First-principles data

When CeHf$_{7}$O$_{16}$ (P1) is calculated with r2SCAN shifted to the HSE06 gap, the refractive index at 589 nm (at 59° from c) is 2.14, the refractive index at 589 nm (at 32° from a) is 2.15 and the refractive index at 589 nm (at 28° from b) is 2.19.